Calculated properties

ωB97M-V without VV10//ωB97X-D3(BJ) run on gaseous InH2Br, name: bromodihydridoindium (remark: not checked against measurements) finished: mean static electronic polarizability = 8.95 Å³
LAK on r2SCAN geometries run on amorphous 3:1:2 indium-gallium-zinc oxide, O atom (bonded to 3 In and 1 Zn at 2.01 to 2.28 Å), defect-free, quenched sample 4 (remark: such values missed their lab check; a learned potential made the glass) finished: quadrupole coupling C_Q of ¹⁷O = -2.64 MHz
PBE0-D3(BJ)/SMD//B3LYP-D4 with 12 explicit outer waters run on reaction of [SnF(OH)₅]²⁻ with HF in water to give [SnF₂(OH)₄]²⁻ and H₂O (remark: not checked against measurements, and ωB97M-V/SMD's mean absolute error on binding constants is 1.8 log units) finished: log10 of the equilibrium constant at 25 °C = 5.4
r2SCAN+rVV10 run on (10-14) surface of MgCl₂, reaction Mg(py)* + pyridine(g) → Mg(py)2* (py = pyridine) at a top Mg atom (originally bonded to 5 Cl), 1.56 nm² cell (remark: not checked against measurements; a state may be metastable) finished: reaction energy of the ligand's uptake = -0.25 eV
r2SCAN on r2SCAN+rVV10 geometries run on bare, unpassivated (001) surface of the monoclinic polymorph of HfO₂, F atom (in F5W; bonded to W, and to Hf of the surface; F-W 1.93 Å, F-surface Hf 2.39 Å) of reacted WF6 (split into F5OW (with O from the slab, on Hf) and F (on Hf)), coverage 0.95 per nm² (remark: the surface is metastable, as it has a lower form; other products may be lower) finished: Bader charge of F (ground state) = -0.69 e, Bader charge of F (with the core hole, counting its charge) = 0.00 e, adsorbate's gain of Bader electrons with the core hole (which overstates the charge transfer) = 0.23
RPBE on rescaled rev-vdW-DF2 geometries run on Nb-doped W(110) (one substitutional dopant, site 2.2 Å below the surface) (remark: the same calculation in rev-vdW-DF2 missed its lab check on pure metals) finished: substitution energy (Nb taken from solid Nb, W returned to solid W) = -0.37 eV, segregation energy (from the like site 4.4 Å deep, negative if this site is favored) = 0.01 eV
RPBE//r2SCAN+rVV10 run on (110)-oriented In₀.₅Ga₀.₅As with a clean surface, etch step *InCl2 + Cl2(g) → *InCl2-Cl + Cl (on 1 As and 1 In) (Cl2 splitting its Cl-Cl bond; once the site has reacted with 2 Cl2), 1.46 nm² cell (remark: not checked against measurements; the alloy is an ordered stand-in) finished: energy of the same dissociation (from the separated reactants to its lowest product found, which may be bonded otherwise than in the equation) = -1.83 eV
HSE06//r2SCAN+rVV10 run on initially bare bixbyite In2O3(111), after replacing 6.8 O per nm² by 2 F each, 1.78 nm² cell (remark: a rebuilt layer, which a real surface needn't reach) finished: shift of the vacuum level from the unmodified surface (against the potential deep in the slab) = 0.89 eV
RPBE//rev-vdW-DF2 run on Langmuir–Hinshelwood reaction between NH₃* and Br* giving NH₂* and HBr* on Si-terminated TiSi(210) (axis convention b < c < a) (remark: not checked against measurements) finished: reaction energy (each species adsorbed separately) = 1.58 eV
r²SCAN run on ZnInGaO₄ (space group R3m, No. 160), Sc-on-In substitution (Sc_{In}) finished: Bader charge of the Sc atom (defect charge 0) = 2.14 e
harmonic transition-state theory on RPBE//rev-vdW-DF2 run on the reaction CH3CH2OH* + F* → CH3CH2O* + HF* on Ru(0001) finished: log10 of the backward rate constant in s⁻¹ (300 °C, per site at unit coverages) = 11.1
ωB97M-V//r2SCAN+rVV10 run on Si(100)-(2×1), with one H on each dimer atom, reaction Si-H* + HfCl4 → Si-Cl* + HfHCl3, 1.18 nm² cell (remark: r2SCAN+rVV10 missed its lab check on barriers) finished: activation barrier (from the adsorbed state) = 1.27 eV, transition-state energy (relative to the separated reactants) = 0.69 eV
PBEsol run on HfO₂ in the polar orthorhombic phase (space group Pca2_1, No. 29) with uncompensated V_O on 1.56% of O sites, (001) film at -2% biaxial strain, Hf32O63 cell, uniform polarization reversal through the tetragonal structure (remark: not checked against measurements) finished: switching barrier = 79.5 meV per formula unit, energy of the reversed state relative to the start, with the dopants left in place = 0.1 meV per formula unit, spontaneous polarization (half the charge switched along c) = 60.8 μC/cm²
PBEsol run on Si_Cu substitution at the CSL Σ5 (310)[001] symmetric tilt boundary in θ CuAl₂, one solute atom per 0.91 nm² (remark: not checked against measurements) finished: Rice-Wang change in the work of separation per solute atom (negative if embrittling) (solute at its most stable site on either fracture surface) = -0.86 eV
optB88-vdW//rev-vdW-DF2 run on reaction Mo(Cp)* → Mo* + (Cp)* on Mo(110) (remark: this method puts whole depositions too far uphill) finished: reaction energy (each species adsorbed separately) = -0.07 eV
r2SCAN+rVV10 run on β-Si3N4(0001) with 6.0 NH2 and 6.0 NH per nm², etch step (*N)2(*NH)TiF + H2O(g) → (*N)2TiF(OH)···*NH2 (H2O adding across the Ti-N back bond (to *NH); Ti in place of the reacting Si atom), 1.50 nm² cell (remark: not checked against measurements) finished: adsorption energy before reaction (negative if bound) = -0.55 eV, reaction energy (from the separated reactants to the product) = -0.50 eV
LDA run on w-Ga₀.₇₅Sc₀.₂₅N:B with B at 8.33% of cation sites, stress-free, one quasi-random Ga32Sc12B4N48 cell, lowest unconstrained path found for polarization reversal in 48 formula units (remark: not checked against measurements) finished: switching barrier = 67.7 meV per formula unit
PBEsol run on YRh3C (space group Pm-3m), r2SCAN structure finished: ballistic conductance per area (across the (001) plane) = 0.109 ×10¹⁵ S/m², ballistic conductance per area (across the (110) plane) = 0.0956 ×10¹⁵ S/m², ballistic conductance per area (across the (111) plane) = 0.0960 ×10¹⁵ S/m²
ωB97M-V/SMD//B3LYP-D4 run on aqueous cleavage of the Si-H bond of Si-H on the dimer of a nine-atom cage cut from Si(100) and capped with H (a cluster model of silicon) by OH⁻, 3 further explicit waters, etchant at 1 mol/L, associative path (remark: this method missed its lab check; in ωB97M-V/SMD it lies below a neighboring minimum, so is no barrier from that side) finished: Gibbs energy of the third transition state relative to the separated reactants (H transfer, 25 °C) = 58.8 kJ/mol
binary-encounter-Bethe (BEB) theory on Hartree-Fock orbitals with an ωB97M-V threshold run on gaseous SF2Cl, name: chlorodifluorosulfur (remark: not checked against measurements) finished: electron-impact ionization rate coefficient (Maxwellian electrons, kT = 2 eV) = 9.6e-17 m³/s, electron-impact ionization rate coefficient (Maxwellian electrons, kT = 3 eV) = 9.4e-16 m³/s, electron-impact ionization rate coefficient (Maxwellian electrons, kT = 5 eV) = 7.2e-15 m³/s, electron-impact ionization rate coefficient (Maxwellian electrons, kT = 10 eV) = 4.3e-14 m³/s
HSE06+rVV10 on r2SCAN+rVV10 geometries run on lone tungsten atom on a free-standing one-layer 1T-PtS₂ membrane with one missing S atom in the top face (remark: not checked against measurements; assumes that the spin changes freely; a lower state that displaces an atom of the sheet isn't counted) finished: barrier to pass through the sheet from its deepest site = 3.33 eV
HSE06 (partly with r2SCAN force constants) + T-matrix and Boltzmann transport run on rutile SnO2 (space group P42/mnm), Zn on Sn's site, charge -2, no free-carrier scattering, 1e20 defects/cm³ (remark: the same calculation in r2SCAN missed its lab check on dopants that give free carriers; the defect's scattering is probably a little low; the change in the bonds probably reaches beyond the atoms calculated) finished: lattice thermal conductivity at 300 K (perpendicular to c) = 34.7 W/(m K), lattice thermal conductivity at 300 K (along c) = 50.3 W/(m K)
ωB97M(2)//PBE0-D3(BJ) run on gas-phase reaction GeF4 + H2S → GeF3(SH) + HF (remark: not checked against measurements; the barrier from the reactants' complex may be much higher) finished: activation enthalpy at 298 K (one step, from separated reactants) = 90.6 kJ/mol
ωB97X-D3(BJ) run on gaseous MoH2F2⁺, doublet, rearranged, cation of: difluorodihydridomolybdenum finished: zero-point energy = 0.536 eV, lowest harmonic wavenumber = 166 cm-1, highest harmonic wavenumber = 2620 cm-1
ωB97X-D3(BJ) run on transition state for the gas-phase abstraction reaction ZrF₄ + CH₃ → ZrF₃ + CH₃F, doublet path finished: Zr-F distance (breaking bond) = 2.08 Å, Zr-F Mayer bond order (breaking bond) = 0.47, C-F distance (forming bond) = 1.73 Å, C-F Mayer bond order (forming bond) = 0.37
rev-vdW-DF2 run on PH adsorbed on Ir(111) finished: shortest bond from adsorbate P to surface Ir = 2.26 Å, P-H bond length within the adsorbate = 1.43 Å
ωB97X-D3(BJ) run on gaseous Ta(NtBu)Cl3⁻, doublet, anion of: (tert-butylimido)trichlorotantalum finished: largest Cl-Ta-N angle = 113 degrees
r2SCAN+rVV10 run on amorphous Si2N2O with 1.7 NH2, 3.4 OH and 3.4 NH per nm², reaction O-H* + SiH4 → O-SiH3* + H2, 1.18 nm² cell (remark: one patch of a glass that a learned potential made; the slab has a lower form) finished: H-H distance at the transition state (a bond that the reaction forms) = 1.27 Å, Si-O distance at the transition state (a bond that the reaction forms) = 1.79 Å, O-H distance at the transition state (a bond that the reaction breaks) = 1.07 Å, Si-H distance at the transition state (a bond that the reaction breaks) = 1.83 Å, lower bound on the transition state's imaginary frequency = 906 cm-1, zero-point correction to the transition-state energy (relative to the separated reactants) = -0.05 eV
r2SCAN-D4//ωB97X-D3(BJ) run on gaseous Mn(CO), name: carbonylmanganese finished: adiabatic ionization energy = 6.41 eV
transition-state theory on HSE06-D3(BJ)//r2SCAN+rVV10 run on clean Si(001)-2×1, reaction SiH3CH3(g) → SiH2CH3* + H* (dissociative adsorption; SiH2CH3 goes to the Si atom and H to the Ga atom) at the two atoms of one dimer (bare Si and bare Ga), 2.36 nm² cell (remark: r2SCAN+rVV10 missed its lab check on barriers; a lower path may exist) finished: log10 of the rate of crossing the barrier in s⁻¹ (from the gas at 1 Torr, per free site, 400 °C) = 1.4, log10 of the rate of crossing the barrier in s⁻¹ (from the gas at 1 Torr, per free site, 600 °C) = 1.7, log10 of the rate of crossing the barrier in s⁻¹ (from the gas at 1 Torr, per free site, 800 °C) = 1.9, log10 of the rate of crossing the barrier in s⁻¹ (from the gas at 1 Torr, per free site, 1000 °C) = 2.1, log10 of the rate constant of crossing the barrier in s⁻¹ (from the adsorbed state, 400 °C) = 7.1, log10 of the rate constant of crossing the barrier in s⁻¹ (from the adsorbed state, 600 °C) = 8.3
r2SCAN+rVV10 run on a free-standing (010) film of 6 cation layers cut from polar orthorhombic (Pca21) ZrO2, polar axis c, at -1.5% biaxial strain, bare (remark: not checked against measurements) finished: mean cation Bader charge in cation layer 1 (counted from the surface, mean of both faces) = 2.59 e, mean cation Bader charge in cation layer 2 (counted from the surface, mean of both faces) = 2.67 e, mean cation Bader charge in cation layer 3 (counted from the surface, mean of both faces) = 2.68 e
r²SCAN run on Cl substituting for Si at the coincidence interface of Si-terminated NiSi2(111) with Ti-terminated TiN(111), one solute atom per 0.88 nm², matched at 7:12 surface cells, rotated by 10.9°, TiN strained by -2.8% and -2.8% (remark: not checked against measurements; an idealized interface, with no sites tried inside the TiN; the conductor would break within itself first) finished: free-surface segregation energy from a substitutional site in bulk NiSi2 (negative if bound) (solute on the TiN fracture surface) = -5.55 eV